Calculated properties

DFT (r2SCAN) predicts that a sheet of Hf2TaS2Se4 has a N(E) within ~0.2 eV of EF of 0.295 states/eV per atom. DFT-PBE gives trigonal InAlN2 (P3m1, trigonal) (+2% uniaxial deformation along [0001], cell otherwise fixed) a frequency of the lowest Γ-point optical mode (negative values denote imaginary frequencies) of 144.2 1/cm. r²SCAN+rVV10 predicts that hexagonal technetium mononitride (TcN) (P6_3/mmc, hexagonal) has a ΔHf of -0.09 eV/atom. GW (G0W0 from PBE) gives 1T-hafnium(IV) sulfide (biaxially strained by +1.5% in the (0001) plane) a theoretical smallest direct gap of 2.929 eV. DFT (r2SCAN) gives tetragonal scandium orthotantalate (ScTaO4) (I4_1md, tetragonal) a directional harmonic mean hole mass ⟨1/mh*⟩⁻¹ of 2.144 m_e. PBE+U predicts that a sheet of WMoO6 (remark: doubtful) has an electron affinity χ of 7.25 eV. DFT-PBEsol gives rhombohedral lead(II) titanate (PbTiO3) (R3m, rhombohedral) ([0001] axis strained uniaxially by -1%) an avg. transverse strain εT of 0.179 %. r²SCAN+rVV10 gives a sheet of molybdenum(IV) selenide (MoSe2) a VBM depth below vacuum of 5.58 eV.